First-principles data

r²SCAN predicts that SrPdH6 (space group R-3m) (-2.25% uniaxial strain along [0001]) (remark: without LO-TO splitting) has a highest zone-center phonon frequency of 2037 cm⁻¹.

PBEsol gives Sr3AsFBr2 (space group P4/mmm) (remark: without LO-TO splitting) a highest zone-center phonon frequency of 195 cm⁻¹.

PBEsol gives Lu2BiSbO6 (space group R3) (-0.5% biaxial strain in the (0001) plane) (remark: without LO-TO splitting) a highest zone-center phonon frequency of 642 cm⁻¹.

PBEsol predicts that Cu₄CaP₂ (space group R3̄m) (remark: without LO-TO splitting) has a highest zone-center phonon frequency of 290 cm⁻¹.

PBEsol gives AuPd₃ (space group I4/mmm) ((100) plane strained biaxially by -0.75%) (remark: without LO-TO splitting) a highest zone-center phonon frequency of 215 cm⁻¹.

HSEsol predicts that AlCoRuHf (space group F4̄3m) (remark: without LO-TO splitting) has a highest zone-center phonon frequency of 306 cm⁻¹.

MACE-MPA-0+D3(BJ) (machine-learned potential) gives Sc₂SiGeSe₆ (space group R3) ((0001) plane strained biaxially by -3%) (remark: without LO-TO splitting) a highest zone-center phonon frequency of 446 cm⁻¹.

PET-OMat-S (machine-learned potential) predicts that ZnHf₂N (space group P6₃/mmc) (P = 1.5 GPa) (remark: without LO-TO splitting) has a highest zone-center phonon frequency of 538 cm⁻¹.

PBEsol gives Mg5S4Te (space group I-4m2) (+2% biaxial strain in the (001) plane) (remark: without LO-TO splitting) a highest zone-center phonon frequency of 364 cm⁻¹.

r2SCAN+D3(BJ) predicts that Au2N2C2SO (space group Pm) (+3% biaxial strain in the (001) plane, other dimensions held) (remark: without LO-TO splitting) has a highest zone-center phonon frequency of 2262 cm⁻¹.

GFN1-xTB (tight binding) gives Al₅NP₄ (space group Imm2) (remark: without LO-TO splitting) a highest zone-center phonon frequency of 471 cm⁻¹.

MACE-MPA-0 (machine-learned potential) gives Ga₂PdPtTi₂ (space group P6̄m2) (P = 12 GPa) (remark: without LO-TO splitting) a highest zone-center phonon frequency of 259 cm⁻¹.

r²SCAN gives Li₃Cs₂I₅ (space group C2/m) (P = 8 GPa) (remark: without LO-TO splitting) a highest zone-center phonon frequency of 426 cm⁻¹.

PBEsol predicts that LiAg₅ (space group Pmmm) (at the lattice parameters of Ag₅Cu) (remark: without LO-TO splitting) has a highest zone-center phonon frequency of 353 cm⁻¹.

PBEsol predicts that Hg₃Cd₃S₄Se₂ (space group P3m1) (remark: without LO-TO splitting) has a highest zone-center phonon frequency of 285 cm⁻¹.

r²SCAN predicts that PbZrCaO₅ (space group P1̄) (remark: without LO-TO splitting) has a highest zone-center phonon frequency of 704 cm⁻¹.